{"compound": "gallium nitride", "system": "interstitial S diffusion, path: the lowest for long-range travel within one plane, charge 0", "method": "r2SCAN meta-GGA", "remark": "a rival form or path lies close; not checked against measurements", "migration barrier at a hydrostatic volume change of -1.5% [eV]": 1.197, "migration barrier at a hydrostatic volume change of +1.5% [eV]": 1.217, "migration barrier at -2% biaxial strain in the (001) plane [eV]": 1.280, "migration barrier at +2% biaxial strain in the (001) plane [eV]": 1.178, "migration barrier at -1% strain under uniaxial stress along [100] in the most favourable orientation [eV]": 1.233, "migration barrier at +1% strain under uniaxial stress along [100] in the most favourable orientation [eV]": 1.211}
{"compound": "zinc-blende silicon carbide", "system": "interstitial H diffusion, path: the lowest for long-range travel, charge +1", "method": "r2SCAN meta-GGA", "remark": "not checked against measurements", "migration barrier at a hydrostatic volume change of -1.5% [eV]": 0.532, "migration barrier at a hydrostatic volume change of +1.5% [eV]": 0.568, "migration barrier at -2% biaxial strain in the (001) plane in the most favourable orientation [eV]": 0.458, "migration barrier at -1% strain under uniaxial stress along [110] in the most favourable orientation [eV]": 0.504, "migration barrier at +1% strain under uniaxial stress along [110] in the most favourable orientation [eV]": 0.575}
{"compound": "HZO", "space_group": "Pc, monoclinic", "system": "interstitial Pd diffusion, an ordered alloy, path: the lowest for long-range travel along one line, charge 0", "method": "r2SCAN meta-GGA", "remark": "a rival form or path lies close; not checked against measurements", "migration barrier at a hydrostatic volume change of -1.5% [eV]": 1.055, "migration barrier at a hydrostatic volume change of +1.5% [eV]": 0.888, "migration barrier at +2% biaxial strain in the (001) plane [eV]": 0.608, "migration barrier at -1% strain under uniaxial stress along [100] [eV]": 1.039, "migration barrier at +1% strain under uniaxial stress along [100] [eV]": 0.894}
{"compound": "MgO", "space_group": "Fm-3m", "system": "Ni migration by the vacancy mechanism, path: the lowest for long-range travel, on Mg's site, paired with a vacancy of Mg, charge -2", "method": "r2SCAN meta-GGA", "remark": "a rival form or path lies close; the supercell may bias an open shell's anisotropy; not checked against measurements", "migration barrier at a hydrostatic volume change of -1.5% [eV]": 2.135, "migration barrier at a hydrostatic volume change of +1.5% [eV]": 1.971, "migration barrier at -2% biaxial strain in the (001) plane in the most favourable orientation [eV]": 2.109, "migration barrier at +2% biaxial strain in the (001) plane in the most favourable orientation [eV]": 1.792, "migration barrier at -1% strain under uniaxial stress along [110] in the most favourable orientation [eV]": 2.056, "migration barrier at +1% strain under uniaxial stress along [110] in the most favourable orientation [eV]": 1.921}
{"compound": "wurtzite AlN", "space_group": "P63mc", "system": "Ge migration by the interstitial mechanism, path: the lowest for long-range travel within one plane, charge 0", "method": "r2SCAN meta-GGA", "remark": "a rival form or path lies close; not checked against measurements", "migration barrier at a hydrostatic volume change of -1.5% [eV]": 1.112, "migration barrier at a hydrostatic volume change of +1.5% [eV]": 1.126, "migration barrier at -2% biaxial strain in the (001) plane [eV]": 1.090, "migration barrier at +2% biaxial strain in the (001) plane [eV]": 1.204, "migration barrier at -1% strain under uniaxial stress along [100] in the most favourable orientation [eV]": 0.987, "migration barrier at +1% strain under uniaxial stress along [100] in the most favourable orientation [eV]": 1.068}
{"compound": "diamond-cubic Ge", "space_group": "Fd-3m", "system": "Ar migration by the interstitial mechanism, path: the lowest for long-range travel, charge 0", "method": "r2SCAN meta-GGA", "remark": "this method missed its lab check", "migration barrier at a hydrostatic volume change of -1.5% [eV]": 1.292, "migration barrier at a hydrostatic volume change of +1.5% [eV]": 1.255, "migration barrier at -2% biaxial strain in the (001) plane in the most favourable orientation [eV]": 1.296, "migration barrier at +2% biaxial strain in the (001) plane in the most favourable orientation [eV]": 1.232, "migration barrier at -1% strain under uniaxial stress along [110] in the most favourable orientation [eV]": 1.213, "migration barrier at +1% strain under uniaxial stress along [110] in the most favourable orientation [eV]": 1.198}
{"compound": "fluorite-type CoSi2", "space_group": "Fm-3m", "system": "In migration by the vacancy mechanism, path: the lowest for long-range travel, on Co's site, paired with a vacancy of Co", "method": "DFT (PBEsol)", "remark": "not checked against measurements", "migration barrier at a hydrostatic volume change of -1.5% [eV]": 3.128, "migration barrier at a hydrostatic volume change of +1.5% [eV]": 2.941, "migration barrier at -2% biaxial strain in the (001) plane in the most favourable orientation [eV]": 2.999, "migration barrier at +2% biaxial strain in the (001) plane in the most favourable orientation [eV]": 2.936, "migration barrier at -1% strain under uniaxial stress along [100] in the most favourable orientation [eV]": 3.036, "migration barrier at +1% strain under uniaxial stress along [100] in the most favourable orientation [eV]": 2.981}
{"compound": "beta-Ga2O3", "space_group": "C2/m", "system": "Mg migration by the vacancy mechanism, path: the lowest for long-range travel along one line, on Ga's site, paired with a vacancy of Ga, charge -4", "method": "r2SCAN meta-GGA", "remark": "the pair may not be bound; a rival form or path lies close; not checked against measurements", "migration barrier at a hydrostatic volume change of -1.5% [eV]": 1.948, "migration barrier at a hydrostatic volume change of +1.5% [eV]": 2.056, "migration barrier at +2% biaxial strain in the (001) plane [eV]": 2.079, "migration barrier at -1% strain under uniaxial stress along [100] [eV]": 1.908, "migration barrier at +1% strain under uniaxial stress along [100] [eV]": 2.096}
{"compound": "titanium nitride", "system": "vacancy-assisted diffusion of substitutional Re on Ti sites, path: the lowest for long-range travel", "method": "DFT (PBEsol)", "remark": "a rival form or path lies close; not checked against measurements", "migration barrier at a hydrostatic volume change of -1.5% [eV]": 4.422, "migration barrier at a hydrostatic volume change of +1.5% [eV]": 4.033, "migration barrier at -2% biaxial strain in the (001) plane in the most favourable orientation [eV]": 4.311, "migration barrier at +2% biaxial strain in the (001) plane in the most favourable orientation [eV]": 3.511, "migration barrier at -1% strain under uniaxial stress along [100] in the most favourable orientation [eV]": 4.155, "migration barrier at +1% strain under uniaxial stress along [100] in the most favourable orientation [eV]": 4.075}
{"compound": "monoclinic hafnium oxide", "space_group": "P2_1/c, monoclinic", "system": "interstitial Si diffusion, path: the lowest for long-range travel within one plane, charge +4", "method": "r2SCAN meta-GGA", "remark": "not checked against measurements", "migration barrier at a hydrostatic volume change of -1.5% [eV]": 2.263, "migration barrier at a hydrostatic volume change of +1.5% [eV]": 2.446, "migration barrier at -2% biaxial strain in the (001) plane [eV]": 2.522, "migration barrier at +2% biaxial strain in the (001) plane [eV]": 2.159, "migration barrier at -1% strain under uniaxial stress along [100] [eV]": 2.219, "migration barrier at +1% strain under uniaxial stress along [100] [eV]": 2.503}
{"compound": "cubic diamond (carbon)", "system": "interstitial Co diffusion, path: the lowest for long-range travel, charge +1", "method": "r2SCAN meta-GGA", "remark": "a rival form or path lies close; this method missed its lab check", "migration barrier at a hydrostatic volume change of -1.5% [eV]": 0.863, "migration barrier at a hydrostatic volume change of +1.5% [eV]": 0.764, "migration barrier at -2% biaxial strain in the (001) plane in the most favourable orientation [eV]": 0.807, "migration barrier at +2% biaxial strain in the (001) plane in the most favourable orientation [eV]": 0.649, "migration barrier at -1% strain under uniaxial stress along [110] in the most favourable orientation [eV]": 0.773, "migration barrier at +1% strain under uniaxial stress along [110] in the most favourable orientation [eV]": 0.839}
{"compound": "tetragonal rutile tin dioxide", "system": "vacancy-assisted diffusion of substitutional Cl on O sites, path: the lowest for long-range travel, charge +3", "method": "r2SCAN meta-GGA", "remark": "a rival form or path lies close; not checked against measurements", "migration barrier at a hydrostatic volume change of -1.5% [eV]": 1.834, "migration barrier at a hydrostatic volume change of +1.5% [eV]": 1.820, "migration barrier at -2% biaxial strain in the (001) plane [eV]": 1.726, "migration barrier at +2% biaxial strain in the (001) plane [eV]": 1.893, "migration barrier at -1% strain under uniaxial stress along [100] in the most favourable orientation [eV]": 1.816, "migration barrier at +1% strain under uniaxial stress along [100] in the most favourable orientation [eV]": 1.835}
{"compound": "hexagonal lanthanum oxide", "system": "vacancy-assisted diffusion of substitutional Zn on La sites, path: the lowest for long-range travel within one plane, charge -4", "method": "r2SCAN meta-GGA", "remark": "the pair may not be bound; a rival form or path lies close; not checked against measurements", "migration barrier at a hydrostatic volume change of -1.5% [eV]": 1.441, "migration barrier at +2% biaxial strain in the (001) plane [eV]": 1.508, "migration barrier at -1% strain under uniaxial stress along [100] in the most favourable orientation [eV]": 1.336, "migration barrier at +1% strain under uniaxial stress along [100] in the most favourable orientation [eV]": 1.381}
{"compound": "hcp Ru", "space_group": "P63/mmc", "system": "Ti migration by the vacancy mechanism, path: the lowest for long-range travel, on Ru's site, paired with a vacancy of Ru", "method": "DFT (PBEsol)", "remark": "a rival form or path lies close; this method missed its lab check", "migration barrier at a hydrostatic volume change of -1.5% [eV]": 2.389, "migration barrier at a hydrostatic volume change of +1.5% [eV]": 2.274, "migration barrier at -2% biaxial strain in the (001) plane [eV]": 2.456, "migration barrier at +2% biaxial strain in the (001) plane [eV]": 2.154, "migration barrier at -1% strain under uniaxial stress along [100] in the most favourable orientation [eV]": 2.302, "migration barrier at +1% strain under uniaxial stress along [100] in the most favourable orientation [eV]": 2.262}
{"compound": "rock-salt zirconium nitride", "system": "interstitial O diffusion, path: the lowest for long-range travel", "method": "DFT (PBEsol)", "remark": "not checked against measurements", "migration barrier at a hydrostatic volume change of -1.5% [eV]": 2.515, "migration barrier at a hydrostatic volume change of +1.5% [eV]": 2.359, "migration barrier at -2% biaxial strain in the (001) plane in the most favourable orientation [eV]": 2.235, "migration barrier at +2% biaxial strain in the (001) plane in the most favourable orientation [eV]": 1.700, "migration barrier at -1% strain under uniaxial stress along [100] in the most favourable orientation [eV]": 2.195, "migration barrier at +1% strain under uniaxial stress along [100] in the most favourable orientation [eV]": 2.264}
{"compound": "CaF2", "space_group": "Fm-3m", "system": "Cu migration by the interstitial mechanism, path: the lowest for long-range travel, charge +1", "method": "r2SCAN meta-GGA", "remark": "not checked against measurements", "migration barrier at a hydrostatic volume change of -1.5% [eV]": 1.555, "migration barrier at a hydrostatic volume change of +1.5% [eV]": 1.320, "migration barrier at -2% biaxial strain in the (001) plane in the most favourable orientation [eV]": 1.607, "migration barrier at +2% biaxial strain in the (001) plane in the most favourable orientation [eV]": 1.178, "migration barrier at -1% strain under uniaxial stress along [110] in the most favourable orientation [eV]": 1.377, "migration barrier at +1% strain under uniaxial stress along [110] in the most favourable orientation [eV]": 1.329}